DFT results

Task: estimate the transition-state theory on PBEsol with r2SCAN+rVV10's prefactor result for a single Ir atom adsorbed on Cu(100) at a biaxial strain of −3% (remark: not checked against measurements; the prefactor is assumed, and may be tenfold off).
Answer: k_ex per path, adatom ↔ surface atom (T = 25 °C) 0.012 s⁻¹, k_ex per path, adatom ↔ surface atom (T = 100 °C) 9.6 s⁻¹, k_ex per path, adatom ↔ surface atom (T = 250 °C) 19000 s⁻¹ and k_ex per path, adatom ↔ surface atom (T = 400 °C) 1.3e+06 s⁻¹

Q: What does transition-state theory on PBEsol with r2SCAN+rVV10's prefactor give for a single Cu adatom on W(110) with Ag in a quarter of its top layer (remark: not checked against measurements; the added element's arrangement is assumed; the prefactor is assumed, and may be tenfold off)?
A: The k_ex per path, adatom ↔ surface atom (T = 25 °C) is 3000 s⁻¹, the k_ex per path, adatom ↔ surface atom (T = 100 °C) is 180000 s⁻¹, the k_ex per path, adatom ↔ surface atom (T = 250 °C) is 1.9e+07 s⁻¹ and the k_ex per path, adatom ↔ surface atom (T = 400 °C) is 2.6e+08 s⁻¹.

Task: estimate the transition-state theory on PBEsol result for a single Ru adatom on the Mo(110) surface whose outermost layer is one-quarter Cr (remark: not checked against measurements; the added element's arrangement is assumed; the prefactor is assumed, and may be tenfold off).
Answer: k_ex per path, adatom ↔ surface atom (T = 25 °C) 2.6e-16 s⁻¹, k_ex per path, adatom ↔ surface atom (T = 100 °C) 1.1e-10 s⁻¹, k_ex per path, adatom ↔ surface atom (T = 250 °C) 0.00026 s⁻¹ and k_ex per path, adatom ↔ surface atom (T = 400 °C) 0.91 s⁻¹

Q: What does transition-state theory on RPBE with r2SCAN+rVV10's prefactor give for a single Mo adatom on the Ta(110) surface whose outermost layer is one-quarter Pt (remark: not checked against measurements; the added element's arrangement is assumed; the prefactor is assumed, and may be tenfold off)?
A: The k_ex per path, adatom ↔ surface atom (T = 25 °C) is 9.6e-07 s⁻¹, the k_ex per path, adatom ↔ surface atom (T = 100 °C) is 0.0059 s⁻¹, the k_ex per path, adatom ↔ surface atom (T = 250 °C) is 130 s⁻¹ and the k_ex per path, adatom ↔ surface atom (T = 400 °C) is 31000 s⁻¹.

Q: What does transition-state theory on PBEsol with r2SCAN+rVV10's prefactor give for an isolated Rh adatom on Ir(100) (remark: the same calculation in r2SCAN+rVV10 missed its lab check on barriers; the prefactor is assumed, and may be tenfold off)?
A: The k_ex per path, adatom ↔ surface atom (T = 25 °C) is 2.6e-08 s⁻¹, the k_ex per path, adatom ↔ surface atom (T = 100 °C) is 0.00027 s⁻¹, the k_ex per path, adatom ↔ surface atom (T = 250 °C) is 11 s⁻¹ and the k_ex per path, adatom ↔ surface atom (T = 400 °C) is 3700 s⁻¹.